DFT results

We ran BLYP on ZnMg5Se3Te3 in P3m1, #156 ((11-20)-plane biaxial strain: +0.75%) and found that its electron effective mass is 0.16 m_e.
We ran GFN1-xTB (tight binding) on Ni3Co2Si10 in Immm, #71 ((001)-plane biaxial strain: -1.2%) and found that its energy relative to the unstrained cell is 2.098 meV/atom and its mean in-plane stress, positive in tension is -1.964 GPa.
We ran GGA-PBEsol on RhMnHf2 in P4/mmm, #123 and found that its volume is 15.8 Å³/atom.
When Ga2In2BAs5 in Imm2, #44 (Imm2 ordering, 20% unlike pairs) is calculated with GGA-PBEsol (remark: doubtful: it relaxed to a cell whose proportions differ from the given one's by over 8%), the volume is 22.8 Å³/atom.
When Fe2Al3Sn in Fd-3m is calculated with BEEF-vdW, the volume is 15.1 Å³/atom.
We ran r2SCAN meta-GGA on Mn4P3 in C2/m, #12 and found that its magnetic moment is 1.58 μB/atom.
We ran r2SCAN meta-GGA on Ni4Pt2Pd in C2/m, #12 and found that its volume is 12.8 Å³/atom.
When ordered Sn0.5Si0.5S0.5Se1.5 in P2_1/m, #11 is calculated with rev-vdW-DF2 (remark: doubtful), the electron effective mass is 0.32 m_e.
When NiAgPd2Au2 in P3m1 is calculated with PBEsol+SOC, the magnetic moment is 0.06 μB/atom.
We ran SCAN on AlIn2P2Sb in P-3m1, #164 (remark: doubtful: it includes the strain energy of another functional's geometry) and found that its formation energy is -0.12 eV/atom.
We ran HSE06 hybrid DFT on BaAs2O6 in C2/c, #15 (+0.75% strain applied along the [001] axis) and found that its longest distance from O to its first shell of neighbours is 1.883 Å and its mean transverse strain is -0.288 %.
When AmO2 in Fm-3m, #225 ((001)-plane biaxial strain: +1.5%) is calculated with r2SCAN meta-GGA (remark: doubtful), the calculated band gap is 0.00 eV.
When Ag3ScAs2O8 in C2/m, #12 ((100)-plane biaxial strain: +2.4%) is calculated with MACE-MPA-0 (machine-learned potential), the energy relative to the unstrained cell is 5.122 meV/atom and the mean in-plane stress, positive in tension is 2.349 GPa.
We ran r2SCAN meta-GGA on β-WP2 (shear strain of +2.25% between the [001] and [100] directions) and found that its mean distance to the nearest neighbour is 2.259 Å, its shortest distance from P to its first shell of neighbours is 2.152 Å and its longest distance from P to its first shell of neighbours is 2.152 Å.
We ran GGA-PBEsol on Hf5Cd4Al in P4/mmm (+1.5% biaxial strain in the (001) plane) (remark: doubtful) and found that its energy relative to the unstrained cell is 3.089 meV/atom.
When Ru2BiO6 in P-31m is calculated with SevenNet-0 (machine-learned potential) (remark: without LO-TO splitting), the highest zone-center phonon is 512 cm-1.